LAK + Boltzmann transport with a constant mean free path run on LuRu₃B₂ (P6/mmm, no. 191), r2SCAN structure (remark: the same calculation in r2SCAN missed its lab check) finished: ordinary Hall coefficient R_0 at 295 K in a weak field parallel to a (negative for electron-like carriers) = 0.131 ×10⁻¹⁰ m³/C, normal Hall coefficient at 295 K in a weak magnetic field parallel to c (negative for n-type conduction) = 1.96 ×10⁻¹⁰ m³/C, ordinary Hall coefficient R_0 in the weak-field limit at 295 K, averaged over directions (negative for electron-like carriers) = 0.739 ×10⁻¹⁰ m³/C
HSE06 + Boltzmann transport with a constant relaxation time run on Y₃Ir (Pnma, no. 62), r2SCAN structure, axes c < a < b (remark: the same calculation in r2SCAN missed its lab check on Hall coefficients for a constant mean free path; a component's sign depends on the scattering that is assumed) finished: ordinary Hall coefficient R_0 at 295 K in a weak field parallel to a (negative for electron-like carriers) = 5.64 ×10⁻¹⁰ m³/C, normal Hall coefficient at 295 K (low field along b, negative for n-type conduction) = 0.249 ×10⁻¹⁰ m³/C, normal Hall coefficient at 295 K in a weak magnetic field parallel to c (negative for n-type conduction) = 17.8 ×10⁻¹⁰ m³/C, ordinary Hall coefficient R_0 in the weak-field limit at 295 K, averaged over directions (negative for electron-like carriers) = 7.89 ×10⁻¹⁰ m³/C
r²SCAN with spin–orbit coupling + Boltzmann transport with a constant relaxation time run on Cu2ZnGeTe4 (I-42m), r2SCAN structure (remark: the same calculation in r2SCAN missed its lab check on Hall coefficients for a constant mean free path; without dispersion, so weakly bound layers or chains may lie too far apart; its Fermi surface is small, so slight doping could change this greatly; it has a gap, or nearly one, in some functional, so may be no metal; a component's sign depends on the scattering that is assumed) finished: ordinary Hall coefficient R_0 at 295 K in a weak field parallel to a (negative for electron-like carriers) = -281 ×10⁻¹⁰ m³/C, normal Hall coefficient at 295 K in a weak magnetic field parallel to c (negative for n-type conduction) = -373 ×10⁻¹⁰ m³/C, ordinary Hall coefficient R_0 in the weak-field limit at 295 K, averaged over directions (negative for electron-like carriers) = -311 ×10⁻¹⁰ m³/C
r²SCAN with spin–orbit coupling + Boltzmann transport with a constant relaxation time run on NaAlGe (P4/nmm, no. 129), r2SCAN structure (remark: the same calculation in r2SCAN missed its lab check on Hall coefficients for a constant mean free path; so anisotropic that a polycrystal's value can lie far from the mean) finished: ordinary Hall coefficient R_0 at 295 K in a weak field parallel to a (negative for electron-like carriers) = 123 ×10⁻¹⁰ m³/C, normal Hall coefficient at 295 K in a weak magnetic field parallel to c (negative for n-type conduction) = -83.8 ×10⁻¹⁰ m³/C, ordinary Hall coefficient R_0 in the weak-field limit at 295 K, averaged over directions (negative for electron-like carriers) = 53.9 ×10⁻¹⁰ m³/C
PBEsol + Boltzmann transport with a constant mean free path run on LaRhIn₂ (Cmcm, no. 63), r2SCAN structure, axes a < c < b (remark: the same calculation in r2SCAN missed its lab check) finished: ordinary Hall coefficient R_0 at 295 K in a weak field parallel to a (negative for electron-like carriers) = -2.27 ×10⁻¹⁰ m³/C, normal Hall coefficient at 295 K (low field along b, negative for n-type conduction) = 4.61 ×10⁻¹⁰ m³/C, normal Hall coefficient at 295 K in a weak magnetic field parallel to c (negative for n-type conduction) = 2.50 ×10⁻¹⁰ m³/C, ordinary Hall coefficient R_0 in the weak-field limit at 295 K, averaged over directions (negative for electron-like carriers) = 1.62 ×10⁻¹⁰ m³/C
HSE06 + Boltzmann transport with a constant relaxation time run on SrAg₂Ge₂ (I4/mmm, no. 139), r2SCAN structure (remark: the same calculation in r2SCAN missed its lab check on Hall coefficients for a constant mean free path; a component's sign depends on the scattering that is assumed) finished: ordinary Hall coefficient R_0 at 295 K in a weak field parallel to a (negative for electron-like carriers) = -1.02 ×10⁻¹⁰ m³/C, normal Hall coefficient at 295 K in a weak magnetic field parallel to c (negative for n-type conduction) = -0.683 ×10⁻¹⁰ m³/C, ordinary Hall coefficient R_0 in the weak-field limit at 295 K, averaged over directions (negative for electron-like carriers) = -0.911 ×10⁻¹⁰ m³/C
PBEsol + Boltzmann transport with a constant relaxation time run on LuRuGe (Pnma, no. 62), r2SCAN structure, axes b < a < c (remark: the same calculation in r2SCAN missed its lab check on Hall coefficients for a constant mean free path; so anisotropic that a polycrystal's value can lie far from the mean) finished: ordinary Hall coefficient R_0 at 295 K in a weak field parallel to a (negative for electron-like carriers) = 1.89 ×10⁻¹⁰ m³/C, normal Hall coefficient at 295 K (low field along b, negative for n-type conduction) = 4.42 ×10⁻¹⁰ m³/C, normal Hall coefficient at 295 K in a weak magnetic field parallel to c (negative for n-type conduction) = 4.70 ×10⁻¹⁰ m³/C, ordinary Hall coefficient R_0 in the weak-field limit at 295 K, averaged over directions (negative for electron-like carriers) = 3.67 ×10⁻¹⁰ m³/C
HSE06 + Boltzmann transport with a constant mean free path run on BaAl2Ge2 (I4/mmm), r2SCAN structure (remark: the same calculation in r2SCAN missed its lab check) finished: ordinary Hall coefficient R_0 at 295 K in a weak field parallel to a (negative for electron-like carriers) = 28.3 ×10⁻¹⁰ m³/C, normal Hall coefficient at 295 K in a weak magnetic field parallel to c (negative for n-type conduction) = -3.22 ×10⁻¹⁰ m³/C, ordinary Hall coefficient R_0 in the weak-field limit at 295 K, averaged over directions (negative for electron-like carriers) = 17.8 ×10⁻¹⁰ m³/C
LAK + Boltzmann transport with a constant mean free path run on Nb₇P₄ (C2/m, no. 12), r2SCAN structure, axes b < c < a (remark: the same calculation in r2SCAN missed its lab check) finished: ordinary Hall coefficient R_0 in the weak-field limit at 295 K, averaged over directions (negative for electron-like carriers) = -2.54 ×10⁻¹⁰ m³/C
PBEsol + Boltzmann transport with a constant mean free path run on CdI2-type titanium ditelluride, r2SCAN structure (remark: the same calculation in r2SCAN missed its lab check; without dispersion, so weakly bound layers or chains may lie too far apart; the lattice has imaginary phonons at 295 K in one or more functionals; the mean Hall coefficient's sign depends on the scattering that is assumed; so anisotropic that a polycrystal's value can lie far from the mean) finished: ordinary Hall coefficient R_0 at 295 K in a weak field parallel to a (negative for electron-like carriers) = -4.42 ×10⁻¹⁰ m³/C, normal Hall coefficient at 295 K in a weak magnetic field parallel to c (negative for n-type conduction) = -0.603 ×10⁻¹⁰ m³/C, ordinary Hall coefficient R_0 in the weak-field limit at 295 K, averaged over directions (negative for electron-like carriers) = -3.15 ×10⁻¹⁰ m³/C
PBEsol + Boltzmann transport with a constant relaxation time run on tetragonal Pt₃Al (P4/mbm, no. 127), r2SCAN structure (remark: the same calculation in r2SCAN missed its lab check on Hall coefficients for a constant mean free path; the mean Hall coefficient's sign depends on the scattering that is assumed) finished: ordinary Hall coefficient R_0 at 295 K in a weak field parallel to a (negative for electron-like carriers) = 0.984 ×10⁻¹⁰ m³/C, normal Hall coefficient at 295 K in a weak magnetic field parallel to c (negative for n-type conduction) = 3.70 ×10⁻¹⁰ m³/C, ordinary Hall coefficient R_0 in the weak-field limit at 295 K, averaged over directions (negative for electron-like carriers) = 1.89 ×10⁻¹⁰ m³/C
HSE06 + Boltzmann transport with a constant relaxation time run on Hf2Ni2Sn (P42/mnm), r2SCAN structure (remark: the same calculation in r2SCAN missed its lab check on Hall coefficients for a constant mean free path; the mean Hall coefficient's sign depends on the scattering that is assumed) finished: ordinary Hall coefficient R_0 at 295 K in a weak field parallel to a (negative for electron-like carriers) = 5.59 ×10⁻¹⁰ m³/C, normal Hall coefficient at 295 K in a weak magnetic field parallel to c (negative for n-type conduction) = 28.5 ×10⁻¹⁰ m³/C, ordinary Hall coefficient R_0 in the weak-field limit at 295 K, averaged over directions (negative for electron-like carriers) = 13.2 ×10⁻¹⁰ m³/C
PBEsol + Boltzmann transport with a constant mean free path run on ZrGeTe (P4/nmm, no. 129), r2SCAN structure (remark: the same calculation in r2SCAN missed its lab check; so anisotropic that a polycrystal's value can lie far from the mean) finished: ordinary Hall coefficient R_0 at 295 K in a weak field parallel to a (negative for electron-like carriers) = -21.2 ×10⁻¹⁰ m³/C, normal Hall coefficient at 295 K in a weak magnetic field parallel to c (negative for n-type conduction) = 2.04 ×10⁻¹⁰ m³/C, ordinary Hall coefficient R_0 in the weak-field limit at 295 K, averaged over directions (negative for electron-like carriers) = -13.5 ×10⁻¹⁰ m³/C
HSE06 + Boltzmann transport with a constant mean free path run on SrHg₂ (P6/mmm, no. 191), r2SCAN structure (remark: the same calculation in r2SCAN missed its lab check; the lattice has imaginary phonons at 295 K in one or more functionals; a component's sign depends on the scattering that is assumed) finished: ordinary Hall coefficient R_0 at 295 K in a weak field parallel to a (negative for electron-like carriers) = -0.227 ×10⁻¹⁰ m³/C, normal Hall coefficient at 295 K in a weak magnetic field parallel to c (negative for n-type conduction) = 8.39 ×10⁻¹⁰ m³/C, ordinary Hall coefficient R_0 in the weak-field limit at 295 K, averaged over directions (negative for electron-like carriers) = 2.65 ×10⁻¹⁰ m³/C
LAK + Boltzmann transport with a constant mean free path run on Ni8Bi8SI (P4), r2SCAN structure (remark: the same calculation in r2SCAN missed its lab check; a component's sign depends on the scattering that is assumed; so anisotropic that a polycrystal's value can lie far from the mean) finished: ordinary Hall coefficient R_0 at 295 K in a weak field parallel to a (negative for electron-like carriers) = 0.829 ×10⁻¹⁰ m³/C, normal Hall coefficient at 295 K in a weak magnetic field parallel to c (negative for n-type conduction) = -16.2 ×10⁻¹⁰ m³/C, ordinary Hall coefficient R_0 in the weak-field limit at 295 K, averaged over directions (negative for electron-like carriers) = -4.83 ×10⁻¹⁰ m³/C
r²SCAN with spin–orbit coupling + Boltzmann transport with a constant mean free path run on ScOsGe (P-62m), r2SCAN structure (remark: the same calculation in r2SCAN missed its lab check; a component's sign depends on the scattering that is assumed; may not be converged; so anisotropic that a polycrystal's value can lie far from the mean; numerically unsure, as it hardly conducts in one direction) finished: ordinary Hall coefficient R_0 at 295 K in a weak field parallel to a (negative for electron-like carriers) = -9.18 ×10⁻¹⁰ m³/C, normal Hall coefficient at 295 K in a weak magnetic field parallel to c (negative for n-type conduction) = 23.9 ×10⁻¹⁰ m³/C, ordinary Hall coefficient R_0 in the weak-field limit at 295 K, averaged over directions (negative for electron-like carriers) = 1.83 ×10⁻¹⁰ m³/C